First-principles data

ωB97M-V/C-PCM//B3LYP-D4 gives the aqueous cleavage of the Si-Si bond of Si(SiH3)3-SiH3 (a cluster model of silicon) by water (helped by H3PO4) (3 further explicit waters, etchant at 1 mol/L, associative path) (remark: this method missed its lab check) a Gibbs energy of activation at 25 °C taken as the largest increase from the reactants or any preceding minimum of 189.0 kJ/mol and a lg(k/s⁻¹) per bond from Eyring theory at 25 °C and c(etchant) = 1 mol/L of -20.3.

r2SCAN gives Ca on Hf's site next to a vacancy of O in monoclinic HfO2 [P21/c] (in its lowest form at each charge) (remark: not checked against measurements) a trace of the relaxation volume tensor for q = -1, EF at the VBM of 6.4 Å^3 and a relaxation volume of the defect with charge -1, electron chemical potential at the CBM of 5.6 Å^3.

HSE06 gives a Sb atom occupying an Y lattice site (Sb_Y) in cubic yttrium(III) oxide (at the Y site with 6 O neighbors (average distance 2.28 Å), spin moment 0 μB in the 0 charge state and 1 μB in the -1 charge state, with the 0 charge state in a metastable structure) (remark: one charge is never the lowest (negative U)) an E(0/1-) - E_VBM of 4.57 eV and an E_CBM - E(0/1-) of 1.09 eV.

r2SCAN predicts that the bound vacancy–fluorine pair in palladium [Fm-3m] (F in 12-fold Pd coordination) (remark: run without spin, though r2SCAN would give the crystal moments; rough, from a coarse k-mesh) has an Ω_rel of -2.7 Å^3.

optB88-vdW//rev-vdW-DF2 predicts that the dissociation of adsorbed HCOOH into adsorbed CHOH and O on Ru(0001) with 1.3 preadsorbed Cp ligands per nm² (1.59 nm² surface supercell) (remark: not checked against measurements; an adsorbed state may be short-lived) has a reaction energy at infinite separation of the adsorbed species of -0.54 eV.

r2SCAN-D4/SMD//B3LYP-D4 gives the aqueous cleavage of the Al-P bond of Al(OH)2(H2O)-PH2 (a cluster model of AlP) by H3PO4 (3 further explicit waters, etchant at 1 mol/L, an alternative to the lowest path found, direct path with no adduct) (remark: this method missed its lab check; the vibrations don't confirm a saddle; the metal has fewer neighbors than in many solids, so may react far more easily than its film; the metal may hold too few waters; ωB97M-V's barriers on metals are below measured ones) a Gibbs energy of activation at 25 °C taken as the largest increase from the reactants or any preceding minimum of 28.6 kJ/mol.

DD-PBE0 on HSE06 geometries gives a B–O defect pair (B_Ga–O_As) in cubic gallium(III) arsenide (charge 0, spin 1/2, about C3v symmetry, nucleus: Ga with 4 As at 2.45 to 2.47 Å, 3.61 Å from the atom with the most spin, mean of 3 alike) (remark: this charge is never the stable one) an integrated spin magnetization in the atom's Voronoi volume of 0.038 electrons.

HSE06 at r2SCAN's lattice predicts that a Mg–Si defect pair (Mg_Al–Si_Al) in theta-aluminium oxide (charge 0, C1 symmetry, local vibrational mode: the only one, mainly a stretch of O-Si) (remark: its lab check passed, but had no case like this; may lie within the host's longitudinal optical band) has a harmonic frequency of 1006 1/cm.

r2SCAN gives a Hf atom occupying a Si lattice site (Hf_Si) in dipalladium silicide [P-62m] (energetically preferred site among the inequivalent ones) a Hf Bader charge of 1.82 e, a local magnetic moment on Hf of 0 μ_B, an Ω_rel of 10.7 Å^3 and a d_min(Hf-Pd) of 2.57 angstrom.

PBE0-D3(BJ)//ωB97X-D3(BJ) gives vapor-phase SiCl2 insertion into a bond of Ti(CH3)Cl3 producing Ti(SiCl3)(CH3)Cl2 (remark: the same calculation in ωB97M-V missed its lab check on transition metals' reaction enthalpies) an enthalpy of reaction at 298 K of -69.3 kJ/mol.

ωB97X-D3(BJ) gives the gas-phase ligand metathesis of allyldicarbonyl(cyclopentadienyl)molybdenum with GeH4 giving dicarbonyl(cyclopentadienyl)hydridomolybdenum and GeH3CH2CHCH2 a singlet TS entropy with respect to the isolated reactants (step 1 of 2, 298 K, 1 bar) of -121.4 J/(mol K) and a vibrational zero-point term in H(TS) − H(separated reactants) for elementary step 1 of 2 along the singlet route of -0.7 kJ/mol.

rev-vdW-DF2 predicts that Ni(CH2CHCH2)2 on Ni-terminated δ-Ni2Si(100) (b < a < c setting) with 2.9 N(CH3)2 nm⁻² preadsorbed (1.05 nm² surface supercell) (remark: the layer rearranges into a higher form than its reference, and a lower one may exist; an adsorbed state may be short-lived) has a Bader charge on the adsorbate (net) of -0.57 e, a Δφ on adsorption of 0.06 eV and a highest adsorbate normal-mode frequency (harmonic approximation) of 3172 1/cm.